* Ag3Au3Ge10P12 (R3m, rhombohedral): hybrid DFT (HSE06) computed minimum vertical gap between the valence and conduction bands 0.91 eV
* FeNi2Pd (P4/mmm, tetragonal): DFT (r2SCAN) total magnetic moment per atom 1.3 μB per atom
* Sc3Pt2AuSiSb2 (Imm2, orthorhombic): r²SCAN with the gap of HSE06, with independent particles 365 nm k value of the film 2.83, film refractive index at 365 nm 3.25
* LuRu3RhP12 (R-3), temperature: 300: Boltzmann equation in PET-MAD, on a structure that the potential relaxed and DFT didn't ratio of coherences' conductivity κ_C to total lattice thermal conductivity at 300 K (Boltzmann equation, machine-learned force field) 7.00 %, four-phonon scattering rate normalized to the total rate for heat-carrying phonons at 300 K (BTE with MLP force constants) 10.0 %, phonon mean-free-path at a normalised accumulated thermal conductivity of 0.5 at 300 K (Peierls–Boltzmann equation, ML interatomic potential) 13.8 nm, BTE-calculated a-axis lattice thermal conductivity κ_L at T = 300 K using a machine learning potential (MLP) 4.09 W/m-K, phononic thermal conductivity κ_ph parallel to the crystallographic b axis at 300 K from the BTE with a machine learning potential (MLP) 4.09 W/m-K, lattice thermal conductivity along the c axis at 300 K (BTE, MLIP) 4.11 W/m-K
* MoB2S4 (P3m1, trigonal): G0W0 with the Wannier-Mott model (from r²SCAN) (remark: with the binding by the Wannier-Mott model) lowest direct exciton energy (G0W0+BSE) 2.30 eV
* Mg4B4O (P-3m1, trigonal), spin-orbit: if heavy: r²SCAN with the coupling to phonons γ (r2SCAN, with SOC correction if any) 7.89 mJ/(mol K²)
* HgGeF6 (R-3): DFT (r2SCAN) mean atomic volume 13 Å^3/atom
* Ni5O8 (C2/m, monoclinic): r²SCAN+U compression modulus 118 GPa